- ordered VTa0.5Nb0.5C2 in Pmm2: PBEsol lowest optical-branch frequency at the BZ center (negative for an imaginary mode) 140.2 1/cm
- BaHgGa2Al in I-4m2, fixed BaZnGa2Al cell: LDA N(E) within ~0.2 eV of E_F 0.260 states/eV per atom